DFT results

vdW-DF3-opt1 gives Bi3SbO2S4 in Cm (remark: doubtful: it includes the strain energy of another functional's geometry) an enthalpy of mixing ΔH_mix from the C2/m end members Bi₂OS₂ and Sb₂OS₂ of 15.23 meV per atom.
WC predicts that monoclinic BiSbOS₂ in Cm, No. 8 has an enthalpy of mixing ΔH_mix from the C2/m end members Bi₂OS₂ and Sb₂OS₂ of -2.615 meV per atom.
r2SCAN gives monoclinic BiSb₃O₂S₄ in Cm, No. 8 an enthalpy of mixing ΔH_mix from the C2/m end members Bi₂OS₂ and Sb₂OS₂ of 23.05 meV per atom.